Task: estimate the LAK on r²SCAN geometries result for a Zn atom (bonded to 4 O at 1.89 to 2.10 Å) in low-density amorphous InGaZnO4 (5.24 g/cm³) (non-defective cell, melt-quench realization 1) (remark: such values missed their lab check; a learned potential made the glass).
Answer: ⁶⁷Zn quadrupole coupling constant (C_Q) -26.0 MHz

Q: What does transition-state theory on rev-vdW-DF2//r²SCAN+rVV10 give for pivalic acid adsorbed on model SiOCH: methylated a-SiO2, 2.8 Si-CH3 nm⁻², 1.4 OH nm⁻² (1.45 nm² of surface per supercell) (remark: not checked against measurements; one patch of a glass that a learned potential made; the slab may have a lower form)?
A: The Arrhenius parameter Ea of molecular desorption at 250 °C is 0.71 eV, the log10 of the rate coefficient for molecular desorption in s⁻¹ at 150 °C is 9.1, the log10 of the rate coefficient for molecular desorption in s⁻¹ at 250 °C is 10.8, the log10 of the rate coefficient for molecular desorption in s⁻¹ at 350 °C is 11.9 and the log10 of the rate coefficient for molecular desorption in s⁻¹ at 450 °C is 12.6.